Calculated properties

compound & symmetry & method & result \\
\hline
Mo3IrPt2Si3 & P3m1 & PBE & ρ 10.35 g/cm^3; average distance from each atom to its closest neighbor 2.505 angstrom; a-axis length 4.063 angstrom; unit-cell parameter c 10.71 angstrom; mean bond length between the Ir site and its 8 nearest neighbours 2.512 angstrom \\
MgCuSbBr & P4/mmm, #123 & PBE & ρ 5.129 g/cm^3; average distance from each atom to its closest neighbor 2.676 angstrom; a-axis length 4.185 angstrom; unit-cell parameter c 5.352 angstrom; mean bond length between the Sb site and its 6 nearest neighbours 2.865 angstrom \\